First-principles data

revTPSS predicts that SnPtGe (F-43m) (fixed SnCoGe cell) has a D(E) averaged from about 0.2 eV below to about 0.2 eV above EF of 0.400 states/eV per atom and a mean magnitude of the group velocity on the Fermi surface of 6.549 10⁵ m/s.

r2SCAN meta-GGA gives ordered W0.5Mo0.5 (Cmme) a D(E) averaged from about 0.2 eV below to about 0.2 eV above EF of 0.491 states/eV per atom and a mean magnitude of the group velocity on the Fermi surface of 7.652 10⁵ m/s.

WC gives CoBiS (Pmn21) (+2.25% biaxial strain in the (010) plane) a D(E) averaged from about 0.2 eV below to about 0.2 eV above EF of 0.388 states/eV per atom.

LDA (VWN) predicts that Ru4Zn2GaGe (P4/mmm) has a D(E) averaged from about 0.2 eV below to about 0.2 eV above EF of 1.081 states/eV per atom.

HISS predicts that HfCu2Al (P6_3/mmc) (fixed TiCu2Al cell) has a D(E) averaged from about 0.2 eV below to about 0.2 eV above EF of 0.189 states/eV per atom.

HSE12 gives Mo2VRh (P4/mmm) (fixed Ta2VRh cell) a D(E) averaged from about 0.2 eV below to about 0.2 eV above EF of 0.745 states/eV per atom and a mean magnitude of the group velocity on the Fermi surface of 3.975 10⁵ m/s.

AM05 gives AuCd-type NbPt (shear strain of +5.4% between the [010] and [001] directions) a D(E) averaged from about 0.2 eV below to about 0.2 eV above EF of 0.871 states/eV per atom and a mean magnitude of the group velocity on the Fermi surface of 3.942 10⁵ m/s.

HSE06 hybrid DFT gives Ta2CoRu5 (I4/mmm) (at a pressure of 6 GPa) a D(E) averaged from about 0.2 eV below to about 0.2 eV above EF of 0.830 states/eV per atom.

TM predicts that TiTa2C3 (Immm) (fixed HfTa2C3 cell) has a D(E) averaged from about 0.2 eV below to about 0.2 eV above EF of 0.320 states/eV per atom.

DFT (PBEsol) predicts that Ca6Al2N (C2/m) has a D(E) averaged from about 0.2 eV below to about 0.2 eV above EF of 1.108 states/eV per atom.

DFT (PBEsol) predicts that V4Ni (C2/m) has a D(E) averaged from about 0.2 eV below to about 0.2 eV above EF of 1.117 states/eV per atom.

HSE06+D3(BJ) gives Ti3Se5Te (P3m1) a D(E) averaged from about 0.2 eV below to about 0.2 eV above EF of 0.175 states/eV per atom.